Simulation summary

[SevenNet-l3i5 (machine-learned potential)] MgSnSeO6 (space group P312): shear modulus (VRH average) = 49.66 GPa, VRH-averaged elastic modulus E = 129.6 GPa, c11 = 241.7 GPa, c12 = 119.1 GPa, c13 = 49.26 GPa, c33 = 142.4 GPa
[SevenNet-l3i5 (machine-learned potential)] LuNbS4 (space group C2/c): shear modulus (VRH average) = 27.36 GPa, VRH-averaged elastic modulus E = 72.56 GPa, ν (Hill average) = 0.326, longitudinal wave velocity of the polycrystalline aggregate = 4.533 km/s, aggregate shear-wave velocity VS = 2.302 km/s, elastic-constant Debye temperature TD = 277.4 K
[SevenNet-0 (machine-learned potential)] Ba2Pd2TeSe (space group C2/m): shear modulus (VRH average) = 16.76 GPa, VRH-averaged elastic modulus E = 45.57 GPa, ω_max(Γ) of the simulation cell = 120.6 cm^-1, mixing energy relative to BaPdTe and BaPdSe in the P63/mmc structure = 5.175 meV per atom, ν (Hill average) = 0.359, longitudinal wave velocity of the polycrystalline aggregate = 3.371 km/s
[DFT-PBEsol] InNbO4 (space group F-43m): shear modulus (VRH average) = 10.13 GPa, VRH-averaged elastic modulus E = 29.09 GPa, c11 = 82.67 GPa, c12 = 71.31 GPa, c44 = 14.92 GPa